crystal; symmetry; method; formation energy referenced to the F-43m phases of CdMgGa4O8 and CdMgAl4O8 [meV per atom]
CdMgAlGa3O8; R3m; DFT-PBEsol; 3.664